Q: What does DFT (LDA) give for CuSn2Sb [R-3m, No. 166]?
A: The volume is 23 Å3/atom.